Calculated properties

Crystal	Space group	System	Functional	Remark	Theoretical energy band gap [eV]	experiment
ordered Hf₀.₇₅Zr₀.₂₅Se₀.₂₅S₁.₇₅	-	2D slab	r2SCAN meta-GGA	-	1.4	-
ordered In₀.₂₅Al₀.₇₅P	P3m1, trigonal	(112̄0) facet, 7.9 Å thick film	GGA-PBE	-	1.9	-
diamond cubic silicon	Fd3̄m, cubic	(001) facet, hydrogen-terminated film, 9.5 Å thick	HSE06@PBE	-	2.0	bulk Si (crystalline, Fd-3m): band gap = 1.1 eV
As₂CaV₂	P3̄m1, trigonal	-	GGA-PBE	-	0.0	-
Au₂La	P6/mmm, hexagonal	(101̄1) facet, 13.5 Å thick film	r2SCAN meta-GGA	-	0.0	-
TiH₂ (titanium dihydride)	-	thin (101)-oriented layer, thickness ≈ 8 Å, O substituted for the outermost H	revPBE	-	0.0	-
TaNb2N3	Cm	-	r2SCAN meta-GGA	-	0.0	-
Ce₄Fe₂IrRuSi₄	I4̄2m, tetragonal	-	r2SCAN meta-GGA	doubtful	0.0	-
PdZnZr₂	P4/mmm, tetragonal	-	GGA-PBEsol	-	0.0	-
beta-silicon nitride	-	-	GGA-PBEsol	-	4.2	Si3N4 (amorphous): band gap = 5.0 eV (approximate value)
ordered Al₀.₂₅In₀.₇₅As₀.₂₅Sb₀.₇₅	R3m, rhombohedral	-	HSE06 hybrid DFT	-	0.7	-
CoNi2Al3	P-3m1	(10-10) surface, 17.5 Å film	GGA-PBEsol	-	0.0	-